DFT results

According to r2SCAN, Al₂AgY (space group R3̄m) has a bulk elastic modulus of 91 GPa.

At the r2SCAN level, La₅Si₃O₁₃ (space group P6₃/m) shows a shear modulus of elasticity of 48 GPa and a Young's modulus of 128 GPa.